DFT results

When gaseous ZrCl3(OPh) (name: trichloro(phenoxo)zirconium) is calculated with ωB97M-V without VV10//ωB97X-D3(BJ) (remark: not checked against measurements), the orientationally averaged static electronic polarizability is 24.0 Å³. We ran ωB97M-V without VV10//ωB97X-D3(BJ) on gaseous HfH3Cl (name: chlorotrihydridohafnium) (remark: not checked against measurements) and found that its orientationally averaged static electronic polarizability is 8.77 Å³. When gaseous AlH2(OMe) (name: dihydrido(methoxo)aluminium) is calculated with ωB97M-V without VV10//ωB97X-D3(BJ) (remark: not checked against measurements), the orientationally averaged static electronic polarizability is 6.78 Å³. We ran ωB97M-V without VV10//ωB97X-D3(BJ) on gaseous [CuF]2 (name: copper monofluoride dimer) (remark: not checked against measurements) and found that its orientationally averaged static electronic polarizability is 6.50 Å³. When gaseous InMe2(SiMe3) (name: dimethyl(trimethylsilyl)indium) is calculated with ωB97M-V without VV10//ωB97X-D3(BJ) (remark: not checked against measurements), the orientationally averaged static electronic polarizability is 20.0 Å³. When gaseous TeEtF (name: ethylfluorotellurium) is calculated with ωB97M-V without VV10//ωB97X-D3(BJ) (remark: not checked against measurements), the orientationally averaged static electronic polarizability is 9.86 Å³. We ran ωB97M-V without VV10//ωB97X-D3(BJ) on gaseous HfF4(NHMe2) (name: (dimethylamine)tetrafluorohafnium) (remark: not checked against measurements) and found that its orientationally averaged static electronic polarizability is 10.4 Å³. We ran ωB97M-V without VV10//ωB97X-D3(BJ) on gaseous BMe2(OH2) (name: aquadimethylboron) (remark: not checked against measurements) and found that its orientationally averaged static electronic polarizability is 10.0 Å³. We ran ωB97M-V without VV10//ωB97X-D3(BJ) on gaseous Ir(OAc)2 (name: bis(acetato)iridium) (remark: not checked against measurements) and found that its orientationally averaged static electronic polarizability is 14.6 Å³. When gaseous BeCl2 (name: beryllium dichloride) is calculated with ωB97M-V without VV10//ωB97X-D3(BJ) (remark: not checked against measurements), the orientationally averaged static electronic polarizability is 6.24 Å³. We ran ωB97M-V without VV10//ωB97X-D3(BJ) on gaseous InMe(OH) (name: hydroxo(methyl)indium) (remark: not checked against measurements) and found that its orientationally averaged static electronic polarizability is 9.74 Å³. We ran ωB97M-V without VV10//ωB97X-D3(BJ) on gaseous MoCl(CO)3 (name: tricarbonylchloromolybdenum) (remark: not checked against measurements) and found that its orientationally averaged static electronic polarizability is 15.5 Å³. When gaseous Me2SO2 (name: dimethyl sulfone) is calculated with ωB97M-V without VV10//ωB97X-D3(BJ) (remark: not checked against measurements), the orientationally averaged static electronic polarizability is 7.85 Å³. We ran ωB97M-V without VV10//ωB97X-D3(BJ) on gaseous GaH(NMe3) (name: hydrido(trimethylamine)gallium) (remark: not checked against measurements) and found that its orientationally averaged static electronic polarizability is 14.0 Å³. We ran ωB97M-V without VV10//ωB97X-D3(BJ) on gaseous Ni(CO)(PMe3) (name: carbonyl(trimethylphosphine)nickel) (remark: not checked against measurements) and found that its orientationally averaged static electronic polarizability is 17.5 Å³. When gaseous GeHF (name: fluorogermylene) is calculated with ωB97M-V without VV10//ωB97X-D3(BJ) (remark: not checked against measurements), the orientationally averaged static electronic polarizability is 4.96 Å³. We ran ωB97M-V without VV10//ωB97X-D3(BJ) on gaseous Fe(CO)4(PH3) (name: tetracarbonyl(phosphine)iron) (remark: not checked against measurements) and found that its orientationally averaged static electronic polarizability is 17.2 Å³. When gaseous BS (name: boron monosulfide) is calculated with ωB97M-V without VV10//ωB97X-D3(BJ) (remark: not checked against measurements), the orientationally averaged static electronic polarizability is 5.22 Å³. We ran ωB97M-V without VV10//ωB97X-D3(BJ) on gaseous StBu (name: tert-butanethiyl radical) (remark: not checked against measurements) and found that its orientationally averaged static electronic polarizability is 10.9 Å³. We ran ωB97M-V without VV10//ωB97X-D3(BJ) on gaseous PdCl (name: palladium monochloride) (remark: not checked against measurements) and found that its orientationally averaged static electronic polarizability is 6.22 Å³. We ran ωB97M-V without VV10//ωB97X-D3(BJ) on gaseous Mo(CO)4(SMe2) (name: tetracarbonyl(dimethyl sulfide)molybdenum) (remark: not checked against measurements) and found that its orientationally averaged static electronic polarizability is 23.3 Å³. We ran ωB97M-V without VV10//ωB97X-D3(BJ) on gaseous WH2F2 (name: difluorodihydridotungsten) (remark: not checked against measurements; a ground state's spin is unsure) and found that its orientationally averaged static electronic polarizability is 6.32 Å³. When gaseous SeOBr (name: bromooxoselenium) is calculated with ωB97M-V without VV10//ωB97X-D3(BJ) (remark: not checked against measurements), the orientationally averaged static electronic polarizability is 8.14 Å³. We ran ωB97M-V without VV10//ωB97X-D3(BJ) on gaseous PdCp (name: (cyclopentadienyl)palladium) (remark: not checked against measurements; a structure keeps a stray imaginary mode) and found that its orientationally averaged static electronic polarizability is 12.6 Å³. We ran ωB97M-V without VV10//ωB97X-D3(BJ) on gaseous WF4(NH2) (name: amidotetrafluorotungsten) (remark: not checked against measurements) and found that its orientationally averaged static electronic polarizability is 7.56 Å³. We ran ωB97M-V without VV10//ωB97X-D3(BJ) on gaseous In(tBu)2 (name: bis(tert-butyl)indium) (remark: not checked against measurements) and found that its orientationally averaged static electronic polarizability is 23.8 Å³. When gaseous AlCl(NHMe) (name: chloro(methylamido)aluminium) is calculated with ωB97M-V without VV10//ωB97X-D3(BJ) (remark: not checked against measurements), the orientationally averaged static electronic polarizability is 10.4 Å³. When gaseous LaCl2(NCO) (name: dichloro(isocyanato)lanthanum) is calculated with ωB97M-V without VV10//ωB97X-D3(BJ) (remark: not checked against measurements), the orientationally averaged static electronic polarizability is 14.1 Å³. We ran ωB97M-V without VV10//ωB97X-D3(BJ) on gaseous BH2(iPr) (name: isopropylborane) (remark: not checked against measurements) and found that its orientationally averaged static electronic polarizability is 8.11 Å³. When gaseous PtF3 (name: platinum trifluoride) is calculated with ωB97M-V without VV10//ωB97X-D3(BJ) (remark: not checked against measurements), the orientationally averaged static electronic polarizability is 5.65 Å³. We ran ωB97M-V without VV10//ωB97X-D3(BJ) on gaseous Ru(CO)(PF3) (name: carbonyl(trifluorophosphine)ruthenium) (remark: not checked against measurements; a ground state's spin is unsure) and found that its orientationally averaged static electronic polarizability is 11.4 Å³. When gaseous ZrCl(OMe)3 (name: chlorotrimethoxozirconium) is calculated with ωB97M-V without VV10//ωB97X-D3(BJ) (remark: not checked against measurements), the orientationally averaged static electronic polarizability is 16.4 Å³.